DFT results

* Ba2LaNbO6 (space group C2/m), P substituting for O (5-fold site), 1 in 24: SOGGA total spin magnetic moment of the cell 1.001 μ_B, largest local magnetic moment (spin contribution) 0.300 μ_B
* Al3GaS4F4 (space group P3m1): rVV10 heat of formation -2.01 eV per atom
* Sc4ZrRh5 (space group P4/mmm), (1 1 0) surface plane, 4.5 Å film: r²SCAN specific surface energy 1.63 J/m^2
* Pd5CuAs (space group P4/mmm), neutral palladium on the copper site (Pd_Cu), 28-atom cell, from the pure elements: r2SCAN+SOC (remark: doubtful: it includes the strain energy of another functional's geometry) E_form 0.16 eV
* Ti5NbCN5 (space group P3m1), neutral native carbon interstitial (C_i), 48-atom cell, from the pure elements: r²SCAN E_form 7.09 eV
* Cu2HgSnS2Se2 (space group Fmm2), Cl substituting for Se, 25% Cl: PBEsol (remark: doubtful: the moment doesn't fit the electron count, so bands are partly filled on this k-mesh) total spin magnetic moment of the cell 0.825 μ_B, largest local magnetic moment (spin contribution) 0.103 μ_B
* BaPdCuGa2 (space group Cmme): r²SCAN length of lattice vector a 6.185 Å, lattice constant b 6.234 Å, lattice parameter c 10.97 Å
* Zr2WTi2C5 (space group R3m), phosphorus-on-carbon substitution (P_C) (next to 3 Ti and 3 W), 1 in 20: r²SCAN energy of substitution 0.06 eV
* CoSe (cobalt monoselenide) (space group R-3m), sheet, 2 layers: r2SCAN+rVV10 N(E) within ~0.2 eV of EF 0.853 states/eV per atom
* Hf2ZrS4Se2 (space group Cm), sheet, 1 layer: HSE06+D3 (remark: doubtful) average electron effective mass 0.41 m_e
* Li8Be4SnGe3 (space group P-43m): PBEsol atomic volume 12.6 Å³ per atom
* Rb2MnHgCl6 (space group R-3), neutral Cl vacancy, 30-atom cell, from the pure elements: r²SCAN (remark: not the ground state) E_form 2.10 eV
* SrAuSi (space group P-6m2), lithium-on-gold substitution (Li_Au), 1 in 8: r²SCAN N(E) within ~0.4 eV of EF 0.508 states/eV per atom
* Y3Cu4Si2Ge2 (space group Cm): r²SCAN atomic volume 17.1 Å³ per atom
* Sn3Ge2Si (space group I-4m2), (1 0 0) surface plane, 4.3 Å film, hydrogen-capped: HSE06 ionization energy 5.26 eV
* Ta4Mo3 (space group R-3m), hafnium-on-tantalum substitution (Hf_Ta) (site 1 of 2), 1 in 16: AM05 N(E) within ~0.4 eV of EF 0.831 states/eV per atom